{"compound": "MoNiP(001)", "space_group": "Pnma", "system": "10.4 Å thick film", "method": "PBEsol", "density of states within about 0.2 eV of the Fermi level [states/eV per atom]": 0.691}
{"compound": "Mn3Fe(0001)", "space_group": "P6_3/mmc", "system": "11.7 Å thick film", "method": "PBEsol", "density of states within about 0.2 eV of the Fermi level [states/eV per atom]": 1.094}
{"compound": "CoGe2 (cobalt digermanide)", "space_group": "I4/mcm", "system": "(101) surface plane, 7.5 Å thick film", "method": "BLYP", "density of states within about 0.2 eV of the Fermi level [states/eV per atom]": 0.576}
{"compound": "MgScZr", "space_group": "I4mm", "system": "(110) surface, 11.3 Å film", "method": "HSE06", "density of states within about 0.2 eV of the Fermi level [states/eV per atom]": 0.554}
{"compound": "Ca3Sc2HfAs6", "space_group": "C2/m", "system": "(010) surface, 17.7 Å film", "method": "r2SCAN", "density of states within about 0.2 eV of the Fermi level [states/eV per atom]": 0.221}
{"compound": "Y2SiSe", "space_group": "R-3m", "method": "PBEsol", "density of states within about 0.2 eV of the Fermi level [states/eV per atom]": 0.266, "mean Fermi velocity [10⁵ m/s]": 4.555, "shear modulus (Hill average) [GPa]": 41.97, "Young's modulus (Hill average) [GPa]": 105.7, "elastic constant C11 [GPa]": 119.3, "elastic constant C12 [GPa]": 44.34}
{"compound": "CaZn2Al2", "space_group": "P4/nmm", "method": "HSE06", "remark": "doubtful", "density of states within about 0.2 eV of the Fermi level [states/eV per atom]": 0.273}
{"compound": "MgZr4Rh5", "space_group": "P4/mmm", "method": "SOGGA", "density of states within about 0.2 eV of the Fermi level [states/eV per atom]": 0.846}
{"compound": "HgBiAs", "space_group": "P3m1", "method": "LDA", "density of states within about 0.2 eV of the Fermi level [states/eV per atom]": 0.248, "mean Fermi velocity [10⁵ m/s]": 7.358}
{"compound": "CaLa2Ni4Ga2", "space_group": "C2/m", "system": "(010) surface, 4.1 Å film", "method": "BEEF-vdW", "density of states within about 0.2 eV of the Fermi level [states/eV per atom]": 0.658}
{"compound": "Sc2CuGa2", "space_group": "P4/mbm", "method": "PBEsol", "density of states within about 0.2 eV of the Fermi level [states/eV per atom]": 0.654}
{"compound": "Ru3CuAl2(11-20)", "space_group": "P-3m1", "system": "8.4 Å thick film", "method": "r2SCAN", "density of states within about 0.2 eV of the Fermi level [states/eV per atom]": 1.023}
{"compound": "SrFeCoSi2", "system": "thin film exposing the (100) face, roughly 12 Å in thickness, outermost Sr sites occupied by Eu", "method": "PBEsol", "density of states within about 0.2 eV of the Fermi level [states/eV per atom]": 0.888, "spin polarisation near the Fermi level [%]": 16.52, "largest spin moment on one atom [μB]": 6.731}
{"compound": "Nb4AlB(101)", "space_group": "P4/mcc", "system": "3.9 Å thick film", "method": "HSE12", "density of states within about 0.2 eV of the Fermi level [states/eV per atom]": 0.472}
{"compound": "Ta2Al(101)", "space_group": "I4/mcm", "system": "13.9 Å thick film", "method": "r²SCAN+SOC", "density of states within about 0.2 eV of the Fermi level [states/eV per atom]": 0.764}
{"compound": "Ba2SrTaO6", "space_group": "C2/m", "system": "(010) surface, 12.1 Å film", "method": "LDA", "density of states within about 0.2 eV of the Fermi level [states/eV per atom]": 1.023}
{"compound": "YNi4Ga2Al(11-20)", "space_group": "R-3m", "system": "4.0 Å thick film", "method": "HSE06", "density of states within about 0.2 eV of the Fermi level [states/eV per atom]": 0.520}
{"compound": "BaPt2Sb2(110)", "space_group": "C2/m", "system": "14.3 Å thick film", "method": "PBEsol", "density of states within about 0.2 eV of the Fermi level [states/eV per atom]": 0.478}
{"compound": "AgZn2Ga", "space_group": "R3m", "method": "r2SCAN", "density of states within about 0.2 eV of the Fermi level [states/eV per atom]": 0.259, "mean Fermi velocity [10⁵ m/s]": 10.47}
{"compound": "MgNi3", "space_group": "P63/mmc", "method": "r2SCAN", "density of states within about 0.2 eV of the Fermi level [states/eV per atom]": 0.686, "spin polarisation near the Fermi level [%]": -61.01, "largest spin moment on one atom [μB]": 0.549}
{"compound": "TaPt2Si3", "system": "thin film exposing the (010) face, thickness ≈ 9 Å, indices referred to the ordered cell", "method": "WC", "density of states within about 0.2 eV of the Fermi level [states/eV per atom]": 0.420}
{"compound": "Nb2Pt3(001)", "space_group": "Immm", "system": "7.1 Å thick film", "method": "rev-vdW-DF2", "density of states within about 0.2 eV of the Fermi level [states/eV per atom]": 1.600}
{"compound": "InNiGe", "space_group": "F-43m", "method": "HSE06", "density of states within about 0.2 eV of the Fermi level [states/eV per atom]": 0.294, "mean Fermi velocity [10⁵ m/s]": 10.66}
{"compound": "Mg3IrCu2(10-10)", "space_group": "P-3m1", "system": "7.6 Å thick film", "method": "HSE06", "remark": "doubtful", "density of states within about 0.2 eV of the Fermi level [states/eV per atom]": 0.260}
{"compound": "AgZn4(001)", "space_group": "C2/m", "system": "5.5 Å thick film", "method": "PBEsol", "remark": "doubtful", "density of states within about 0.2 eV of the Fermi level [states/eV per atom]": 0.340}
{"compound": "Nb2Se3", "space_group": "P3m1", "system": "2D slab, 1L", "method": "HSE06+D3(BJ)", "density of states within about 0.2 eV of the Fermi level [states/eV per atom]": 0.361}
{"compound": "Ti3C", "space_group": "Immm", "method": "r2SCAN", "density of states within about 0.2 eV of the Fermi level [states/eV per atom]": 0.865, "mean Fermi velocity [10⁵ m/s]": 2.513}
{"compound": "Ca4Ag2Ga(10-11)", "space_group": "R-3m", "system": "13.1 Å thick film", "method": "optPBE-vdW", "density of states within about 0.2 eV of the Fermi level [states/eV per atom]": 0.605}
{"compound": "MoNi2(001)", "space_group": "I4/mmm", "system": "10.7 Å thick film", "method": "vdW-DF3-opt1", "density of states within about 0.2 eV of the Fermi level [states/eV per atom]": 1.032}
{"compound": "LaPtPdIn(10-10)", "space_group": "P6_3mc", "system": "8.0 Å thick film", "method": "r²SCAN+SOC", "density of states within about 0.2 eV of the Fermi level [states/eV per atom]": 0.558}
{"compound": "U2Pd2Sn", "space_group": "P4/mbm", "system": "(100) surface, 3.7 Å film", "method": "PBEsol", "density of states within about 0.2 eV of the Fermi level [states/eV per atom]": 2.515, "spin polarisation near the Fermi level [%]": 52.59, "largest spin moment on one atom [μB]": 2.195}
{"compound": "MgSc2Se", "space_group": "R-3m", "system": "(11-20) surface, 9.0 Å film", "method": "HSE06", "density of states within about 0.2 eV of the Fermi level [states/eV per atom]": 0.576}